Calculated properties

Crystal; System; Method; Remark; Result
Si(SiH3)3-H + F⁻ (aqueous Si-H cleavage, Si cluster model); 2 additional explicit water molecules, 1 M etchant, associative mechanism; ωB97M-V/SMD//B3LYP-D4; this method missed its lab check; "Gibbs free energy of the reactant complex relative to the separated reactants at 25 °C 25.9 kJ/mol; ΔG‡(TS1) vs. separated reactants (Si–F formation, 25 °C) 50.0 kJ/mol; ΔGIM relative to the sum of the isolated reactants (adduct intermediate, T = 25 °C) 40.1 kJ/mol; relative Gibbs energy of TS2 (Si-H cleavage and H transfer, 25 °C, separated reactants = 0) 99.8 kJ/mol; ΔGPC relative to isolated reactants (T = 25 °C) -7.8 kJ/mol"
TiF3-NHTi(OH)3 + HO2⁻ in water, Ti-N cleavage with the O-O bond of HO2⁻ preserved (cluster model of the oxidized surface of a nitride of Ti); explicit solvation by 3 further H2O, 1 mol dm⁻³ etchant, mechanism in which the metal first coordinates the new ligand; PBE0-D3(BJ)/SMD//B3LYP-D4; "this method missed its lab check; the change with temperature is unreliable; the metal has fewer neighbors than in many solids, so may react far more easily than its film; the metal may hold too few waters; ωB97M-V's barriers on metals are below measured ones; forms with a further bridge, which can be much lower, were left out"; log10 of the Eyring rate constant per bond (s⁻¹) at 80 °C and 1 M etchant 8.3
elemental silicon; B-Cr pair (B(Si)–Cr(i)), spin state with total moment 4 μB for defect charge +1 and 5 μB for defect charge 0; HSE06; -; "(+/0) level relative to the valence band maximum 0.09 eV; (+/0) level's depth below the conduction band minimum 1.05 eV"
ferroelectric orthorhombic hafnium dioxide; Al-Ta pair (Al(Hf)–Ta(Hf)), charge +1, spin 1/2, about C1 symmetry, nucleus: Al with 6 O at 1.91 to 1.99 Å, part of the defect, 1.95 Å from the atom with the most spin; HSE06; "the electron may be partly the host's own; the isotropic part lacks core polarization"; "²⁷Al Fermi contact coupling A_iso -26.5 MHz; b(²⁷Al) = (A∥ − A_iso)/2 0.91 MHz"
gallium mononitride; Ca-Zn pair (Ca(Ga)–Zn(Ga)), most stable configuration of each charge state; HSE06; not checked against measurements; "change in defect formation energy at -1.5% volumetric strain under hydrostatic deformation, charge state -1, Fermi level at the VBM 238 meV; change in defect formation energy at +1.5% volumetric strain under hydrostatic deformation, charge state -1, Fermi level at the VBM -236 meV; formation energy at -2% (001) biaxial strain relative to the unstrained crystal, charge state -1, Fermi level at the valence band maximum 494 meV; formation energy at +2% (001) biaxial strain relative to the unstrained crystal, charge state -1, Fermi level at the valence band maximum -696 meV; ΔE_form (-1% strain, uniaxial stress ∥ [100], q = -1, EF at VBM, most stable orientation) 47 meV; ΔE_form (+1% strain, uniaxial stress ∥ [100], q = -1, EF at VBM, most stable orientation) -132 meV"
the aqueous cleavage of the Si-Br bond of Si(SiH3)3-Br (a cluster model of silicon after a halogen's etch) by OH⁻; 6 further explicit waters, etchant at 1 mol/L, direct path with no adduct; ωB97M-V/SMD//B3LYP-D4; this method missed its lab check; "Gibbs free energy of the reactant complex relative to the separated reactants at 25 °C 26.3 kJ/mol; ΔGPC relative to isolated reactants (T = 25 °C) -84.4 kJ/mol"
Ti3AlC(001)/a-HfO2/Ti3AlC(001) stack; "Al atom (bonded to 8 Ti at 2.69 to 3.12 Å, 1 Hf at 2.79 Å and 1 La at 3.18 Å; bonded to the added La; in the electrode's outer plane) at La on Hf's site (2.7 Å into the amorphous HfO2 from the electrode's outer plane) in a stack"; PBEsol ΔSCF on r2SCAN geometries; "atoms' shifts narrowly missed their lab check; one small model of the interface; the stack's own moments are left out; the frozen core made Al's shifts 12% off in test molecules"; "Al 2p core-level shift relative to the mean binding energy inside the defect-free electrode -0.52 eV; initial-state contribution to the Al 2p core-level shift relative to the mean line position inside the electrode without the defect -0.42 eV; screening term of ΔBE(Al 2p) vs. avg. BE inside the electrode without the defect -0.10 eV"
amorphous gallium zinc oxide with an atomic Ga:Zn ratio of 1:5; "O vacancy with one H 2.4 Å away (charge 0; as H on metal; the missing O was bonded to 1 Ga and 3 Zn; the metals nearest to the vacant site are Ga at 1.7 Å, Zn at 2.1 Å, Zn at 2.1 Å, Zn at 2.5 Å and Ga at 3.2 Å)"; HSE06 on r2SCAN geometries; "not checked against measurements; a learned potential made the glass; this form is never the stable one in HSE06"; "rms width of the whole ESR spectrum from In, Ga and H hyperfine coupling 89.1 mT; standard deviation of the complete electron paramagnetic resonance line shape from hyperfine coupling to all indium, gallium and hydrogen nuclei but the single largest contributor 1.1 mT; spin delocalization (participation ratio, fraction of the ~150-atom cell) 0.034"